Computed values

We ran DFT-r2SCAN on Tl4P2O7 (space group P-3m1) and found that its shear modulus is 14 GPa and its Young's modulus is 38 GPa.
When Mg7SnSb8F40 (space group P1) is calculated with DFT-r2SCAN, the shear modulus is 23 GPa and the Young's modulus is 58 GPa.
When Sr₂CdTeO₆ (space group P2₁/c) is calculated with DFT-r2SCAN, the shear modulus is 53 GPa and the Young's modulus is 139 GPa.
We ran r²SCAN+rVV10 on DyGa (space group Cmcm) and found that its shear modulus is 49 GPa and its Young's modulus is 121 GPa.
We ran DFT-r2SCAN on ZrRu₂ (space group P6₃/mmc) (NSP calculation) and found that its shear modulus is 67.4 GPa and its Young's modulus is 185 GPa.
We ran r²SCAN+rVV10 on Ca₁₆Mg₇TiBi₁₆ (space group P1) and found that its shear modulus is 21 GPa and its Young's modulus is 51 GPa.
When magnesium tetraboride (space group Pnma) is calculated with DFT-r2SCAN, the shear modulus is 120 GPa and the Young's modulus is 289 GPa.
When mullite-type Bi₂Ga₄O₉ is calculated with r²SCAN+rVV10, the shear modulus is 58 GPa and the Young's modulus is 148 GPa.
When Ta2VC3 (space group C2/m) is calculated with DFT-r2SCAN, the shear modulus is 220 GPa and the Young's modulus is 528 GPa.
When IrP₃O₉ (space group P1̄) is calculated with DFT-r2SCAN, the shear modulus is 30 GPa and the Young's modulus is 64 GPa.
When SrAl2Sb2O7 (space group R-3) is calculated with r²SCAN+rVV10, the shear modulus is 31 GPa and the Young's modulus is 80 GPa.
When CsB3O5 (space group P212121) is calculated with DFT-r2SCAN, the shear modulus is 13 GPa and the Young's modulus is 34 GPa.